Calculations on BaPbTi2O6 (barium lead titanium oxide) (P4mm, No. 99) with HSE06 hybrid DFT yield a calculated bandgap of 2.76 eV.